With r2SCAN ΔSCF on r2SCAN+rVV10 geometries, we obtain for a surface N atom (bonded to H and 2 Si, and to Al of the adsorbate; donating an H bond to N; 1.0 Å below the adsorbate-free surface's top heavy atom) beside intact adsorbed AlCl3 on amorphous Si3N4 (NH2: 4.3 nm⁻², NH: 4.3 nm⁻²) (coverage 0.86 per nm²) (remark: its lab check passed, but had no case like this; one small patch, and a learned potential made the glass; the surface is metastable, as it has a lower form) a binding energy E_b of the nitrogen 1s level with respect to the vacuum level of the surface without adsorbates (calibrated to one measured line) of 402.45 eV, a N 1s BE shift from the substrate signal of 1.43 eV, an initial-state part of BE(N 1s) − BE(substrate N 1s) of 1.23 eV and a core-hole screening contribution to the N 1s BE shift relative to the substrate signal of 0.20 eV.
With r2SCAN ΔSCF on r2SCAN+rVV10 geometries, we obtain for an N atom (bonded to 2 C and Zr; one of 3 alike) of intact adsorbed Zr(NMe2)4 on non-crystalline SiO2 carrying 4.1 OH per nm² of surface (coverage 0.69 per nm²) (remark: its lab check passed, but had no case like this; one small patch, and a learned potential made the glass; the surface is metastable, as it has a lower form; at best metastable, as a reacted form is lower) a binding energy E_b of the nitrogen 1s level with respect to the vacuum level of the surface without adsorbates (calibrated to one measured line) of 402.79 eV.